Calculated properties

gas-phase dissociative electron attachment e⁻ + VO(OEt)3 → VO(OEt)2 + OEt⁻ by ωB97M-V//ωB97X-D3(BJ) (remark: not checked against measurements) => E<sub>th</sub> (thermochemical, 0 K) 1.84 eV
wurtzite AlN [P63mc], Ir on Al's site, charge -2, spin 1, about C3v symmetry, nucleus: N with 3 Al at 1.84 Å and 1 Ir at 2.03 Å, 2.03 Å from the atom with the most spin by HSE => isotropic hyperfine parameter A<sub>iso</sub> of ¹⁴N 1.18 MHz, axial part b of the ¹⁴N hyperfine interaction (A∥ = a<sub>iso</sub> + 2b) -2.04 MHz, quadrupolar coupling constant C<sub>Q</sub> for nitrogen-14 1.41 MHz, EFG asymmetry parameter η 0.00, net spin within the atom's Voronoi cell 0.133 electrons, s contribution to the site's PAW-sphere spin magnetisation 0.002 electrons
amorphous In-Zn-O with In:Zn = 1:2, Zn atom (bonded to 4 O; 2.87 Å from the defect) at interstitial H (charge +1; as a hydroxyl; nearest metals Zn at 2.5 Å, Zn at 2.6 Å, Zn at 2.6 Å, Zn at 2.7 Å and Zn at 2.9 Å) by HSE06 on r2SCAN geometries (remark: such values missed their lab check; a learned potential made the glass) => ⁶⁷Zn C_Q -21.3 MHz
zinc-blende GaAs [F-43m], Pt on Ga's site, charge +1, spin 1, about Cs symmetry, nucleus: Pt with 4 As at 2.42 to 2.44 Å, part of the defect and with the most spin by HSE (remark: transition-metal guests' couplings missed their lab check; the ground state is unsure; sensitive to the k-mesh; much of the isotropic part may be the PAW potential's error; the orbital term is left out, and may be large) => average of the three principal values of the ¹⁹⁵Pt hyperfine tensor -484 MHz